Simulation summary

When an O vacancy with added 2 F (charge 0; 1.3 Å into the amorphous InGaZn4O7 from the interface; nearest its centre are F at 0.9 Å, F at 1.5 Å and Zn at 1.8 Å) in a stack of amorphous HfO2 on amorphous InGaZn4O7 is calculated with PBEsol on HSE06 geometries (remark: atoms' shifts narrowly missed their lab check; one small model of the interface), the Zn 2p ΔBE due to the defect (initial state, single atom, r = 1.8 Å from the defect centre) is 0.04 eV, the In 3d ΔBE due to the defect (initial state, single atom, r = 2.1 Å from the defect centre) is -0.05 eV, the Zn 2p ΔBE due to the defect (initial state, single atom, r = 2.5 Å from the defect centre) is 0.37 eV, the initial-state O 1s core-electron binding energy shift (ΔCEBE) induced by the defect on one atom lying 3.0 Å from its centre, the lower in value of 2 classes at that radius is -0.39 eV, the defect-induced O 1s core-level binding energy shift (initial-state approximation, single atom at 3.0 Å from the defect centre, higher-valued of 2 groups there) is 0.12 eV and the Hf 4f ΔBE due to the defect (initial state, single atom, r = 3.0 Å from the defect centre) is -0.06 eV.